DFT results

trigonal ordered Ta0.5Nb0.5N (P-3m1) was studied in SevenNet-l3i5 (machine-learned potential), where its energy of formation equals -0.96 eV/atom. Within r2SCAN+SOC, the (11-20) surface of In2CS (P3m1) (5.7 Å film) (remark: doubtful: it includes the strain energy of another functional's geometry) is found to have a surface energy of 0.95 J/m2. rhombohedral ordered Hf0.5Zr0.5Se2 (R-3m) was studied in DFT-PBEsol, where its lattice constant a equals 4.947 Å, its lattice constant c equals 17.87 Å, its density equals 7.704 g/cm³, its mean distance to the nearest neighbour equals 2.662 Å and its shortest distance between two atoms equals 2.643 Å. monoclinic ordered Ta0.5Nb0.5P (C2) was studied in DFT-PBEsol (remark: doubtful: it includes the strain energy of another functional's geometry), where its energy of formation equals -1.07 eV/atom.